Calculated properties

crystal & space group & case & method & result \\
\hline
monoclinic As₃Cs₂Mg₂P₃Zn₆ & C2, monoclinic & C2 ordered phase, 73% dissimilar pairs & DFT (r2SCAN) & formation enthalpy -0.52 eV/atom \\
rhombohedral Pb₇S₂Se₂Te₃ & R-3m, rhombohedral & - & DFT (r2SCAN) & formation enthalpy -0.59 eV/atom \\
triclinic C₁₄H₁₄N₄S₄ & P-1, triclinic & - & HSE06+D3(BJ) & theoretical bandgap 0.65 eV \\
Ga2AlB2P5 & R3m & +1% uniaxial strain along [0001] & SCAN & theoretical bandgap 0.97 eV \\